Simulation summary

| crystal | symmetry | case | functional | remark | electron effective mass [m_0] | lab value |
|---|---|---|---|---|---|---|
| indium thallium fluoride InTlF6 | R-3 | at the lattice parameters of InRhF6 | LDA | - | 0.42 | - |
| palladium tantalum sulfide Pd3Ta2S8 | P-3m1 | - | r²SCAN+SOC | - | 1.29 | - |
| lead lanthanum silver selenide PbLaAgSe3 | P21/m | - | WC | - | 0.53 | - |
| V2CoIrSi2 | P-4m2 | - | r²SCAN | doubtful | 0.37 | - |
| sodium gold zirconium telluride NaAu3ZrTe4 | P-42m | ε_biax = -3.6% in the (100) plane, all other strains zero | LDA | - | 0.36 | - |
| cesium gold hafnium selenide Cs2Au2HfSe4 | C222 | - | PBEsol | - | 0.23 | - |
| SiO2 | C2/m | - | SOGGA | - | 0.43 | SiO2 (amorphous): electron mass 0.5 m_e (film, tunnelling effective mass, thermally grown thin oxide, Fowler-Nordheim tunnelling) |
| Ag3TeS3F | R3m | - | TASK | doubtful | 0.52 | - |
| B7NP6 | I-4m2 | - | r²SCAN | - | 0.34 | - |
| C6H3F3 | C2/c | pressurized to 1.5 GPa | HSE12 | - | 2.49 | - |
| C4H9PO4S | Pc | - | LDA | - | 3.33 | - |
| TiP2O6F2 | P-3 | - | vdW-DF-C09 | doubtful | 2.18 | - |